r2SCAN meta-GGA predicts that monoclinic Ba$_{3}$Er$_{2}$Cu$_{2}$PtO$_{10}$ [No. 12] has a root-mean-square displacement of Ba along one axis at 0 K of 0.037 Å, a root-mean-square displacement of Er along one axis at 0 K of 0.030 Å, a root-mean-square displacement of Cu along one axis at 0 K of 0.039 Å, a root-mean-square displacement of Pt along one axis at 0 K of 0.026 Å and a root-mean-square displacement of O along one axis at 0 K of 0.057 Å.

r2SCAN meta-GGA gives hexagonal La$_{3}$(TeO$_{6}$)(BO$_{3}$) [No. 173] a powder SHG coefficient of 0.32 pm/V, a maximum second-order NLO coefficient d for co-polarized fundamental and SH waves of 0.37 pm/V and a nonlinear optical Miller delta δ$_{M}$ of 0.015 pm/V.

r2SCAN+U and HSE06 predicts that monoclinic Rb$_{2}$NaMnO$_{4}$ [No. 11] has a vibrational frequency with the highest IR intensity of 751 cm⁻¹, an I$_{IR}$ of the strongest band of 802 km/mol, a total infrared absorption intensity of 3112 km/mol and a frequency of the highest polar LO mode of 861 cm⁻¹.

r2SCAN+rVV10 predicts that tetragonal barium thioaluminate [No. 125] has a root-mean-square displacement of barium along the c axis at 298 K of 0.138 Å, a root-mean-square displacement of barium perpendicular to the c axis at 298 K of 0.101 Å, a root-mean-square displacement of aluminum along the c axis at 298 K of 0.080 Å, a root-mean-square displacement of aluminum perpendicular to the c axis at 298 K of 0.108 Å, a root-mean-square displacement of sulfur along the c axis at 298 K of 0.094 Å and a root-mean-square displacement of sulfur perpendicular to the c axis at 298 K of 0.110 Å.

r2SCAN meta-GGA gives trigonal MgZn$_{4}$O$_{5}$ [No. 156] (at 300 K) a 50% thermal conductivity accumulation frequency of 79 cm⁻¹ and a 90% thermal conductivity accumulation frequency of 209 cm⁻¹.

r2SCAN + SOC gives n-type carriers in orthorhombic trilithium heptaphosphide [No. 19] a maximum power factor divided by relaxation time at 300 K of 14 ×10¹⁰ W/(m K² s), a maximum power factor divided by relaxation time at 600 K of 20 ×10¹⁰ W/(m K² s) and a maximum power factor divided by relaxation time at 900 K of 22 ×10¹⁰ W/(m K² s).

r2SCAN+rVV10 and r2SCAN gives triclinic MgGa$_{2}$Te$_{3}$Se [No. 1] (remark: signs depend on the cell's orientation) a d$_{21}$ of -1.3 pC/N, a d$_{22}$ of 1.6 pC/N, a d$_{23}$ of -0.2 pC/N, a d$_{24}$ of -0.1 pC/N, a d$_{25}$ of -3.0 pC/N and a d$_{26}$ of 0.0 pC/N.

r2SCAN+rVV10 predicts that Tl5Hg2I4Br5 [I4/mcm] has a specific heat capacity at constant volume c$_{V}$ (T = 298 K) of 0.169 J g⁻¹ K⁻¹.